r2SCAN+D3(BJ) gives TaMoS4 (No. 51) a bulk elastic modulus of 57 GPa.

PET-MAD-S 1.6 (machine-learned potential) predicts that TiNiSi-type TiPtGe has a bulk elastic modulus of 170 GPa.